First-principles data

[PBEsol ΔSCF on r2SCAN+rVV10 geometries] amorphous Si₃N₄ terminated with 4.3 F and 4.3 NH per nm², Hf atom (bonded to 4 N, and to N of the surface) of intact adsorbed Hf(NMe2)4, coverage 0.86 per nm² (remark: not checked against measurements; one small patch, and a learned potential made the glass; the surface is metastable, as it has a lower form; less sure for a transition metal in a compound): core-level Hf 4f7/2 binding-energy shift (relative to Hf bonded to 4 N in gaseous Hf(NMe2)4) = 0.48 eV
[HSE06 ΔSCF on r2SCAN+rVV10 geometries] amorphous HfO₂ surface at a coverage of 6.7 OH per nm², surface Hf atom (bonded to 6 O, and to N of the adsorbate; 3.1 Å below the adsorbate-free surface's top heavy atom) beside the adsorbed product of the step O-H* + O-Hf(NMe2)3* → (O)2Hf(NMe2)2* + HNMe2 (earlier: Hf(NMe2)4 binds at O-H and loses NMe2 as HNMe2), coverage 0.84 per nm² (remark: its lab check passed, but had no case like this; one small patch, and a learned potential made the glass; the product may have lower forms; less sure for a transition metal in a compound): core-level Hf 4f7/2 binding-energy shift (relative to the substrate's own line) = 0.15 eV